First-principles data

Within DFT (r2SCAN), hexagonal HfTiN2 [P6_3/mmc] is found to have an energy of formation of -1.9 eV/atom.
monoclinic Zr3PdPt3As4 [Cm] was studied in AM05 (remark: doubtful: it includes the strain energy of another functional's geometry), where its energy of formation equals -0.7 eV/atom.
Within DFT (LDA), tetragonal MgCuZn2Se4 [I-42m] (remark: doubtful: it includes the strain energy of another functional's geometry) is found to have an energy of formation of -0.6 eV/atom.
trigonal TiSi2C3 [P3m1] was studied in hybrid DFT (HSE06) (remark: doubtful: it includes the strain energy of another functional's geometry), where its energy of formation equals -0.2 eV/atom.
monoclinic Zn3Cd5Hg2Se2Te8 [Pm] was studied in PET-OMat-S (machine-learned potential), where its energy of formation equals -0.4 eV/atom.
Within OFR2, trigonal CsHgInCl6 [P312] (remark: doubtful: it includes the strain energy of another functional's geometry) is found to have an energy of formation of -1.3 eV/atom.
A freestanding sheet of monoclinic Mo2SSe2Te [Cm] (1 layer) was studied in rVV10, where its energy of formation equals -0.5 eV/atom.
tetragonal Cs2KRbHg2Te2 [P4_222] was studied in MACE-MPA-0 (machine-learned potential), where its energy of formation equals -0.8 eV/atom.
Ag5Se4 [I4/m] was studied in hybrid DFT (HSE06) (remark: doubtful: it includes the strain energy of another functional's geometry), where its energy of formation equals 0.0 eV/atom.
hexagonal CsH (cesium hydride) [P6_3/mmc] was studied in PET-OMAD-S+D3(BJ) (machine-learned potential), where its energy of formation equals -0.3 eV/atom. Experimentally, CsH (Fm-3m) has a formation enthalpy of -12 kcal/mol (298 K).
tetragonal LaYCd6 [P4/mmm] was studied in vdW-DF2, where its energy of formation equals -0.3 eV/atom.
orthorhombic NbPdSi [Pnma] was studied in optB86b-vdW (remark: doubtful: it includes the strain energy of another functional's geometry), where its energy of formation equals -0.7 eV/atom.